DFT results

PbB2VO6 in #148 was studied in PBEsol, where its N(E) within ~0.2 eV of E_F equals 0.469 states/eV per atom, its spin polarization ratio near the Fermi energy equals 100 % and its largest single-site spin moment (m_max) equals 0.814 μB.